Q: What does rev-vdW-DF2 give for CH2 adsorbed on Co/Si-terminated CoSi(100) precovered with 15.4 Si per nm² (1.17 nm² cell) (remark: this method missed its lab check on clean surfaces)?
A: The formation energy (against CH4(g) and H2(g)) is 0.09 eV and the change in adsorption energy from the clean surface (positive if weaker) is -0.75 eV.

Q: What does PBEsol ΔSCF on r2SCAN+rVV10 geometries give for a C atom (bonded to O and W, and to 2 Ru and Al of the surface; one of 3 alike) of intact adsorbed W(CO)6 on bare RuAl(110) (coverage 1.00 per nm²) (remark: its lab check passed, but had no case like this; at best metastable, as a reacted form is lower)?
A: The core-level C 1s binding energy (from the Fermi level, calibrated to one measured line) is 285.58 eV.

Task: estimate the rev-vdW-DF2 on r2SCAN+rVV10 geometries result for one V atom on free-standing pristine monolayer 1T-TiS2 (remark: not checked against measurements).
Answer: barrier to pass through the sheet from where it lands 1.32 eV

Task: estimate the transition-state theory on rev-vdW-DF2//r2SCAN+rVV10 result for the reaction H* + H* → H2(g) (recombinative desorption) at an adatom and the nearest rest atom (Si-H and Si-H) on otherwise clean Si(111)-(2×2) with adatoms (A = 1.54 nm² per surface cell) (remark: r2SCAN+rVV10 missed its lab check on barriers).
Answer: log10 of the rate constant of crossing the barrier in s⁻¹ (400 °C) -1.6, log10 of the rate constant of crossing the barrier in s⁻¹ (600 °C) 1.9, log10 of the rate constant of crossing the barrier in s⁻¹ (800 °C) 4.1 and log10 of the rate constant of crossing the barrier in s⁻¹ (1000 °C) 5.6

Q: What does scalar-relativistic CCSD(T) give for a single gas-phase pair of neutral I and W atoms (lowest-lying state found, central collision (b = 0), energy in the centre-of-mass frame) (remark: not checked against measurements; lacks spin-orbit coupling, which matters here)?
A: The distance of closest approach (at 1 eV) is 2.042 Å, the distance of closest approach (at 3 eV) is 1.960 Å, the distance of closest approach (at 10 eV) is 1.787 Å, the distance of closest approach (at 30 eV) is 1.564 Å and the distance of closest approach (at 100 eV) is 1.273 Å.

Task: estimate the scalar-relativistic PBE0 result for a single gas-phase pair of neutral Co and Zr atoms (lowest electronic state found, relative to the separated-atom limit) (remark: not checked against measurements).
Answer: interaction energy (0.6 Å apart) 968.5 eV, interaction energy (0.7 Å apart) 529.0 eV, interaction energy (0.8 Å apart) 291.1 eV, interaction energy (0.9 Å apart) 165.6 eV, interaction energy (1 Å apart) 96.36 eV and interaction energy (1.1 Å apart) 56.15 eV

Q: What does LAK give for 9R Li [R-3m] (r2SCAN structure)?
A: The ballistic conductance per area (across the (0001) plane) is 0.784 ×10¹⁵ S/m², the ballistic conductance per area (across the (10-10) plane) is 0.752 ×10¹⁵ S/m², the ballistic conductance per area (across the (11-20) plane) is 0.777 ×10¹⁵ S/m² and the ballistic conductance per area (across the (10-11) plane) is 0.752 ×10¹⁵ S/m².

Task: estimate the DFT-r2SCAN result for monoclinic P21/c ZrO₂ co-doped with Y (12.5%) and Nb (12.5%) on the cation sublattice (unstressed, disorder represented by a single Zr₂₄Y₄Nb₄O₆₄ quasirandom cell) (remark: not checked against measurements).
Answer: shortest edge of the pseudocubic cell 5.164 Å, middle edge of the pseudocubic cell 5.236 Å and longest edge of the pseudocubic cell 5.346 Å